DFT results

[r2SCAN+rVV10] AgTe2Se [I4/mmm]: mean Bader atomic volume of silver = 20.4 Å3, mean Bader atomic volume of tellurium = 28.2 Å3, mean Bader atomic volume of selenium = 25.2 Å3
[r2SCAN+U] CoCrO₄·H₂O [C2/c]: mean Bader atomic volume of cobalt = 9.1 Å3, mean Bader atomic volume of chromium = 7.1 Å3, mean Bader atomic volume of oxygen = 15.5 Å3, mean Bader atomic volume of hydrogen = 1.8 Å3
[r²SCAN] Mg3Au4Al4 [Immm]: mean Bader atomic volume of magnesium = 6.7 Å3, mean Bader atomic volume of gold = 37.3 Å3, mean Bader atomic volume of aluminum = 8.4 Å3
[r2SCAN+rVV10] Se2Cl2 [P21/c]: mean Bader atomic volume of selenium = 27.6 Å3, mean Bader atomic volume of chlorine = 29.9 Å3
[r2SCAN+rVV10] Cs₂Au₂Se₃ [C2/c]: mean Bader atomic volume of cesium = 37.9 Å3, mean Bader atomic volume of gold = 29.1 Å3, mean Bader atomic volume of selenium = 32.4 Å3
[r²SCAN] Ta3CP [Cmcm]: mean Bader atomic volume of tantalum = 13.6 Å3, mean Bader atomic volume of carbon = 11.2 Å3, mean Bader atomic volume of phosphorus = 17.4 Å3
[r2SCAN+U] TlBa2PuO6 [C2/m]: mean Bader atomic volume of thallium = 25.4 Å3, mean Bader atomic volume of barium = 25.4 Å3, mean Bader atomic volume of plutonium = 12.9 Å3, mean Bader atomic volume of oxygen = 15.2 Å3
[r²SCAN] Na₃AgF₆ [P2₁/c]: mean Bader atomic volume of sodium = 8.2 Å3, mean Bader atomic volume of silver = 12.4 Å3, mean Bader atomic volume of fluorine = 15.6 Å3
[r²SCAN] La3Ni2Ru [P4/mmm]: mean Bader atomic volume of lanthanum = 21.7 Å3, mean Bader atomic volume of nickel = 21.4 Å3, mean Bader atomic volume of ruthenium = 24.9 Å3
[r2SCAN+rVV10] Ba₃Pt₂Sb₄ [C2/m]: mean Bader atomic volume of barium = 27.7 Å3, mean Bader atomic volume of platinum = 27.8 Å3, mean Bader atomic volume of antimony = 32.8 Å3
[r²SCAN] Ti₅Sn₂P₂ [Cmce]: mean Bader atomic volume of titanium = 11.2 Å3, mean Bader atomic volume of tin = 29.3 Å3, mean Bader atomic volume of phosphorus = 19.8 Å3
[r²SCAN] SrAgF₆ [R-3m]: mean Bader atomic volume of silver = 11.2 Å3, mean Bader atomic volume of strontium = 16.4 Å3, mean Bader atomic volume of fluorine = 13.2 Å3
[r²SCAN] Bi₂ScO₄F [P4/mmm]: mean Bader atomic volume of bismuth = 19.7 Å3, mean Bader atomic volume of scandium = 8.5 Å3, mean Bader atomic volume of oxygen = 12.5 Å3, mean Bader atomic volume of fluorine = 17.2 Å3
[r²SCAN] HfTaN [C2/m]: mean Bader atomic volume of hafnium = 13.6 Å3, mean Bader atomic volume of tantalum = 18.3 Å3, mean Bader atomic volume of nitrogen = 10.8 Å3
[r²SCAN] CsKC2 [Pnma]: mean Bader atomic volume of cesium = 39.7 Å3, mean Bader atomic volume of potassium = 21.8 Å3, mean Bader atomic volume of carbon = 23.4 Å3
[r²SCAN] Sc₃GeTe₂ [Fddd]: mean Bader atomic volume of scandium = 12.2 Å3, mean Bader atomic volume of germanium = 32.8 Å3, mean Bader atomic volume of tellurium = 37.6 Å3